First-principles data

Formula  Symmetry  Case  Functional  Remark  Result  experiment
orthorhombic SrPb4Se4S  Immm  -3% biaxial strain in the (100) plane, other dimensions held  r2SCAN  doubtful  hole effective mass (harmonic mean over directions) 0.207 mₑ  -
triclinic C14H12Cl6Si2  P-1  +1.5% biaxial strain in the (001) plane, other dimensions held  rVV10  doubtful  hole effective mass (harmonic mean over directions) 5.191 mₑ  -
orthorhombic CdZrF6 (cadmium hexafluorozirconate)  Cmme  on the lattice of PbZrF6  r2SCAN  -  hole effective mass (harmonic mean over directions) 2.060 mₑ; median photon energy of the optical transitions 10.62 eV  -
tetragonal CuGa2PS2  I-4m2  +4.5% uniaxial strain along [001]  AM05  -  hole effective mass (harmonic mean over directions) 0.294 mₑ; ΔE vs. the undeformed cell 9.078 meV/atom; applied uniaxial stress (σ > 0 for tension) 3.526 GPa  -
rhombohedral potassium cadmium tin iodide (K2CdSnI6)  R3  +2% biaxial strain in the (0001) plane, other dimensions held  GLLB-SC  -  hole effective mass (harmonic mean over directions) 0.966 mₑ  -
tetragonal Na2TlPS4  I-42m  -  optPBE-vdW  doubtful  hole effective mass (harmonic mean over directions) 0.814 mₑ  -
monoclinic K4InBrCl4  Cm  -2.4% biaxial strain in the (001) plane  r2SCAN  -  hole effective mass (harmonic mean over directions) 0.838 mₑ; ΔE vs. the undeformed cell 4.759 meV/atom; average in-plane stress (tensile positive) -0.920 GPa  -
monoclinic Rb4BeAsP  Cm  -  r2SCAN  doubtful  hole effective mass (harmonic mean over directions) 1.971 mₑ  -
monoclinic C4H10N12O8  C2/c  at 6 GPa  rVV10  -  hole effective mass (harmonic mean over directions) 1.966 mₑ  -
RbBrI6  R-3m  -  HLE16  -  hole effective mass (harmonic mean over directions) 2.334 mₑ  -
tetragonal ordered In0.2Al0.8As0.8Sb0.2  I-4m2  +2.4% biaxial strain in the (001) plane, other dimensions held  r2SCAN  -  hole effective mass (harmonic mean over directions) 0.203 mₑ; ΔE vs. the undeformed cell 13.08 meV/atom; average in-plane stress (tensile positive) 3.317 GPa  -
rhombohedral lead cadmium telluride (PbCd3Te4)  R3m  on the lattice of PbZn3Te4  r2SCAN  -  hole effective mass (harmonic mean over directions) 0.430 mₑ  -
triclinic ordered Al0.75Ga0.25PS3Se  P1  -1% biaxial strain in the (001) plane  r2SCAN  -  hole effective mass (harmonic mean over directions) 0.934 mₑ; ΔE vs. the undeformed cell 0.912 meV/atom; average in-plane stress (tensile positive) -0.556 GPa  -
C4H20B4Cl2N2O6  P-1  +0.8% uniaxial strain along [010]  HSE06+D3  doubtful  hole effective mass (harmonic mean over directions) 5.518 mₑ  -
monoclinic C2MgN2Se2  P2_1/c  at 1.5 GPa  r2SCAN+D3(BJ)  -  hole effective mass (harmonic mean over directions) 0.857 mₑ  -
triclinic Al5GaN5As  P1  -  r2SCAN  -  hole effective mass (harmonic mean over directions) 0.759 mₑ  -
orthorhombic indium gallium aluminum arsenide (In2Ga3AlAs6)  C222  -1.5% biaxial strain in the (001) plane  PBEsol  doubtful: the gap is so narrow that the bands may be inverted  hole effective mass (harmonic mean over directions) 0.060 mₑ  -
W3CrO12  Cm  at 10 GPa  rev-vdW-DF2  doubtful  hole effective mass (harmonic mean over directions) 1.570 mₑ  -
rhombohedral lead niobium oxide (Pb3Nb2O8)  R-3m  on the lattice of Ba3Nb2O8  PBEsol  doubtful  hole effective mass (harmonic mean over directions) 2.622 mₑ  -
triclinic C10H4N2S2  P-1  at 2 GPa  r2SCAN+D3(BJ)  -  hole effective mass (harmonic mean over directions) 1.415 mₑ  -
post-perovskite CaPtO3  -  +0.75% shear strain between [100] and [010]  r2SCAN  doubtful  hole effective mass (harmonic mean over directions) 1.998 mₑ  -
In2AlP2As  P3m1  -1.6% biaxial strain in the (0001) plane  PBEsol  -  hole effective mass (harmonic mean over directions) 0.153 mₑ; ΔE vs. the undeformed cell 5.763 meV/atom; average in-plane stress (tensile positive) -2.377 GPa  -
orthorhombic Sc2Se2Te  Immm  -  LDA  doubtful: the gap is so narrow that the bands may be inverted  hole effective mass (harmonic mean over directions) 0.195 mₑ  -
rhombohedral Sb6TeO12  R-3  -  HLE16  doubtful  hole effective mass (harmonic mean over directions) 5.020 mₑ  -
C5FeO5  C2/c  +1% biaxial strain in the (001) plane  r2SCAN+D3(BJ)  doubtful  hole effective mass (harmonic mean over directions) 6.702 mₑ  -
C4H5N3O2  P1  -  BLYP+D3  -  hole effective mass (harmonic mean over directions) 1.787 mₑ  -
Ga2S2ClI  Pmm2  -  SCAN+rVV10  doubtful  hole effective mass (harmonic mean over directions) 0.483 mₑ  -
monoclinic Cs2Rb2AuBr2Cl  P2/m  -  PBEsol  doubtful  hole effective mass (harmonic mean over directions) 1.442 mₑ  -
monoclinic potassium gallium arsenide (K2Ga2As3)  P2_1/c  -  PBEsol  -  hole effective mass (harmonic mean over directions) 0.372 mₑ  -
open-framework elemental silicon (Si24)  -  +1.6% uniaxial strain along [001], other dimensions held  PBEsol  -  hole effective mass (harmonic mean over directions) 0.292 mₑ; ΔE vs. the undeformed cell 2.342 meV/atom; applied uniaxial stress (σ > 0 for tension) 2.170 GPa  unstrained Si (Fd-3m): hole mass 0.5 m_e (density-of-states)
orthorhombic hafnium oxide (HfO3)  Cmcm  -1% biaxial strain in the (010) plane  rev-vdW-DF2  doubtful  hole effective mass (harmonic mean over directions) 3.413 mₑ  -
Zr3Pt4Sb4  I-42m  -  TASK  doubtful  hole effective mass (harmonic mean over directions) 0.465 mₑ  -